Calculated properties

According to DFT (r2SCAN), F_i defect in amorphous In-Ga-Zn oxide, cation ratio In:Ga:Zn = 1:1:4 (q = -1, fluoride, d(F–Ga) = 2.00 Å, d(F–Zn) = 2.14 Å, 2.50 Å) (remark: a learned potential made the glass) has a highest harmonic wavenumber of the defect's atoms, with the host held of 360 cm-1 and a Bader charge of that F of -0.80 e. At the DFT (r2SCAN) level, the F_O defect in a-In-Ga-O (In/Ga = 1/1) (charge +1, as a fluoride ion, with F bonded to Ga at 1.97 Å, Ga at 1.97 Å, In at 2.47 Å) (remark: a learned potential made the glass) shows a highest harmonic wavenumber of the defect's atoms, with the host held of 379 cm-1 and a Bader charge of that F of -0.80 e. According to DFT (r2SCAN), N on O's site in amorphous In-Ga-Zn oxide (In:Ga:Zn = 10:1:1) (charge -1, as a nitride ion, with N bonded to Zn at 1.93 Å, Ga at 1.98 Å, In at 2.11 Å, In at 2.16 Å) (remark: a learned potential made the glass) has a highest harmonic wavenumber of the defect's atoms, with the host held of 682 cm-1 and a Bader charge of that N of -1.52 e. According to DFT (r2SCAN), interstitial F in amorphous In-Zn-O with an In/Zn atomic ratio of 1/3 (total charge -1, fluoride configuration, F bonded 1.96 Å from one Zn and 2.05 Å from another) (remark: a learned potential made the glass) has a highest harmonic wavenumber of the defect's atoms, with the host held of 407 cm-1 and a Bader charge of that F of -0.80 e. At the DFT (r2SCAN) level, Cl on O's site in amorphous Ga-Zn oxide (Ga:Zn = 1:5) (charge -1, as a chloride ion, with two electrons trapped near it, with Cl bonded to Zn at 2.36 Å, Zn at 2.44 Å, Zn at 2.55 Å, Zn at 2.59 Å) (remark: a learned potential made the glass; in a larger cell the conduction band may take its electrons) shows a highest harmonic wavenumber of the defect's atoms, with the host held of 251 cm-1 and a Bader charge of that Cl of -0.67 e. At the DFT (r2SCAN) level, the chlorine-on-oxygen substitutional defect in amorphous indium-gallium-zinc oxide (In:Ga:Zn molar ratio of 2:2:1) (charge +1, as a chloride ion, with Cl bonded to In at 2.57 Å, In at 2.58 Å, Zn at 2.76 Å, In at 2.95 Å) (remark: a learned potential made the glass) shows a highest harmonic wavenumber of the defect's atoms, with the host held of 259 cm-1 and a Bader charge of that Cl of -0.66 e. At the DFT (r2SCAN) level, interstitial O in amorphous InGaZnO4 of low density (4.75 g/cm³) (charge -2, as an oxide ion, with O bonded to Zn at 2.04 Å, In at 2.13 Å, In at 2.22 Å, In at 2.23 Å) (remark: a learned potential made the glass) shows a highest harmonic wavenumber of the defect's atoms, with the host held of 471 cm-1 and a Bader charge of that O of -1.30 e. According to DFT (r2SCAN), the fluorine-on-oxygen substitutional defect in amorphous indium-gallium-zinc oxide (In:Ga:Zn molar ratio of 1:1:2) (fluoride-type F with nearest neighbors Zn and In at 1.98 and 2.20 Å, defect in the +1 state) (remark: a learned potential made the glass) has a highest harmonic wavenumber of the defect's atoms, with the host held of 350 cm-1 and a Bader charge of that F of -0.79 e. At the DFT (r2SCAN) level, F on O's site in amorphous In-Ga-Zn oxide (In:Ga:Zn = 3:2:1) (charge +1, as a fluoride ion, with F bonded to Ga at 1.90 Å, Zn at 2.16 Å) (remark: a learned potential made the glass) shows a highest harmonic wavenumber of the defect's atoms, with the host held of 391 cm-1 and a Bader charge of that F of -0.79 e. According to DFT (r2SCAN), the F_O defect in a-In-Zn-O (In/Zn = 5/1) (charge state +1, F⁻ ion bound to In (2.13 Å), In (2.25 Å) and In (2.36 Å)) (remark: a learned potential made the glass) has a highest harmonic wavenumber of the defect's atoms, with the host held of 356 cm-1 and a Bader charge of that F of -0.79 e. At the DFT (r2SCAN) level, F on O's site in amorphous In-Ga-Zn oxide (In:Ga:Zn = 1:4:1) (charge -1, as a fluoride ion, with two electrons trapped near it, with F bonded to Ga at 2.09 Å, Zn at 2.15 Å, Zn at 2.27 Å) (remark: a learned potential made the glass; the ion has left its site, so it's more like an interstitial near a neutral vacancy) shows a highest harmonic wavenumber of the defect's atoms, with the host held of 343 cm-1 and a Bader charge of that F of -0.82 e. According to DFT (r2SCAN), interstitial O in amorphous In-Zn-O with an In/Zn atomic ratio of 1/5 (charge -2, as an oxide ion, with O bonded to Zn at 1.91 Å, Zn at 2.05 Å, Zn at 2.06 Å, In at 2.23 Å) (remark: a learned potential made the glass) has a highest harmonic wavenumber of the defect's atoms, with the host held of 553 cm-1 and a Bader charge of that O of -1.29 e.